* I atom adsorbed on Ru(0001) at a CH₂CHCH₂ precoverage of 2.9 nm⁻², 1.02 nm² cell: RPBE//rev-vdW-DF2 (remark: the same calculation in rev-vdW-DF2 missed its lab check on clean surfaces) binding energy to the surface (negative if bound) -2.73 eV, change in E_ads with respect to the pristine surface (positive = less strongly bound) 0.24 eV
* Zn-precovered Mo(110) (14.3 Zn per nm²) with adsorbed MoOF₄, 1.12 nm² cell: rev-vdW-DF2 (remark: this method missed its lab check on clean surfaces) binding energy to the surface (negative if bound) -1.21 eV
* Rh(CH₂CHCH₂)₃* on Rh(100): optB88-vdW//rev-vdW-DF2 (remark: the same calculation in rev-vdW-DF2 missed its lab check; a bond is so stretched that an adsorbate may be little more than its pieces) binding energy to the surface (negative if bound) -4.09 eV, energy of formation from Rh(s), CH₄(g) and H₂(g) 6.27 eV
* CH4 adsorbed on Ir(100): r²SCAN+rVV10//rev-vdW-DF2 (remark: the same calculation in rev-vdW-DF2 missed its lab check) binding energy to the surface (negative if bound) -0.20 eV
* SiMe3(NHSiMe3) adsorbed on bare GaN(10-10), coverage 0.55 per nm², intact: rev-vdW-DF2//r²SCAN+rVV10 (remark: not checked against measurements; at best metastable, as a reacted form is lower in r2SCAN+rVV10) ΔE_ads (negative means binding) -1.34 eV